According to hybrid DFT (HSE06), a (010)-oriented Ti₆VRh₅ surface [Cmmm, no. 65] (6.4 Å film) (remark: doubtful) has an electronic density of states near the Fermi level (within about 0.2 eV) of 0.627 states/eV per atom.

According to DFT (PBEsol), the (110) surface of CaCuO2 [Cmmm] (13.5 Å film) has an electronic density of states near the Fermi level (within about 0.2 eV) of 0.659 states/eV per atom.

At the DFT (LDA) level, a (010)-oriented CuGe₂As₃ surface [Imm2, no. 44] (5.9 Å film) shows an electronic density of states near the Fermi level (within about 0.2 eV) of 0.217 states/eV per atom.

At the DFT (PBEsol) level, a (112̄0)-oriented Co₃Zn surface [P6̄m2, no. 187] (6.3 Å film) shows an electronic density of states near the Fermi level (within about 0.2 eV) of 0.947 states/eV per atom, a spin polarization ratio near the Fermi energy of -64.05 % and a maximum atom-resolved spin moment of 1.907 μ_B.